crystal, symmetry, system, functional, remark, result
Cl, No. 64, at p = 6 GPa, HSE06+D3, -, lowest ω_opt(Γ) (< 0 if imaginary) 65.10 cm⁻¹
Sc2TiO3, No. 164, -, MACE-MPA-0 (machine-learned potential), -, lowest ω_opt(Γ) (< 0 if imaginary) 133.1 cm⁻¹
C14F8S2, P21/c, -, rVV10, -, lowest ω_opt(Γ) (< 0 if imaginary) 28.70 cm⁻¹
Pd2NiSn, No. 129, -, PET-OMat-S (machine-learned potential), -, lowest ω_opt(Γ) (< 0 if imaginary) 73.28 cm⁻¹
Be2Mg3SSe4, No. 119, -, PET-MAD-S 1.6 (machine-learned potential), -, lowest ω_opt(Γ) (< 0 if imaginary) 51.84 cm⁻¹
VRhAu, No. 107, -, MACE-MPA-0 (machine-learned potential), -, lowest ω_opt(Γ) (< 0 if imaginary) 83.82 cm⁻¹
C10H10Cl2CdN6O2, No. 2, at p = 1 GPa, r²SCAN+D3(BJ), -, lowest ω_opt(Γ) (< 0 if imaginary) 28.02 cm⁻¹
Cu2HgSiSSe3, No. 8, -, DFT-r2SCAN, -, lowest ω_opt(Γ) (< 0 if imaginary) 33.39 cm⁻¹
Co4Ag3In3Sn2, No. 160, -, PET-OMat-S (machine-learned potential), not the ground state, lowest ω_opt(Γ) (< 0 if imaginary) 38.84 cm⁻¹
NbNiAs, No. 189, -, DFT-r2SCAN, -, lowest ω_opt(Γ) (< 0 if imaginary) 103.9 cm⁻¹
Co2PdNi2, C2/m, -, PET-OMat-S (machine-learned potential), -, lowest ω_opt(Γ) (< 0 if imaginary) 126.4 cm⁻¹
ordered Sc0.5Ga0.5N, No. 166, in the InGaN2 lattice, DFT-PBEsol, -, lowest ω_opt(Γ) (< 0 if imaginary) 89.22 cm⁻¹
LaLuO3, No. 156, -, DFT-PBEsol, -, lowest ω_opt(Γ) (< 0 if imaginary) 99.61 cm⁻¹; direction-averaged optical dielectric constant 4.779; directionally averaged long-wavelength refractive index 2.186; double refraction (n_e − n_o) -0.034
Sc3Cu2Zn, No. 123, -, SG4, -, lowest ω_opt(Γ) (< 0 if imaginary) 105.2 cm⁻¹
UBi2O6, No. 164, -, LDA+U, -, lowest ω_opt(Γ) (< 0 if imaginary) 58.93 cm⁻¹; direction-averaged optical dielectric constant 7.309; directionally averaged long-wavelength refractive index 2.703
C7H3IN4, No. 4, -, r²SCAN+D3(BJ), -, lowest ω_opt(Γ) (< 0 if imaginary) 34.33 cm⁻¹
InGa3SbAs3, P1, -, DFT-PBEsol, -, lowest ω_opt(Γ) (< 0 if imaginary) 43.36 cm⁻¹
Sc2BiSbTe6, No. 8, -, PET-OMat-S+D3(BJ) (machine-learned potential), -, lowest ω_opt(Γ) (< 0 if imaginary) 44.02 cm⁻¹
Mo3Pt5, P4/mmm, -, DFT-PBEsol, -, lowest ω_opt(Γ) (< 0 if imaginary) 44.69 cm⁻¹
NaCaLuF6, No. 143, -, PET-MAD-S 1.6 (machine-learned potential), -, lowest ω_opt(Γ) (< 0 if imaginary) 63.47 cm⁻¹
PbSn2Te3, P-3m1, -, vdW-DF2, -, lowest ω_opt(Γ) (< 0 if imaginary) -56.54 cm⁻¹
FeAl4, No. 87, -, DFT-HSE06, -, lowest ω_opt(Γ) (< 0 if imaginary) 168.8 cm⁻¹
KHI2, R-3m, -, DFT-PBEsol, -, lowest ω_opt(Γ) (< 0 if imaginary) 39.81 cm⁻¹; direction-averaged optical dielectric constant 2.813; directionally averaged long-wavelength refractive index 1.677; double refraction (n_e − n_o) 0.398
LiLuPdGe, No. 216, -, MACE-MPA-0 (machine-learned potential), -, lowest ω_opt(Γ) (< 0 if imaginary) 120.0 cm⁻¹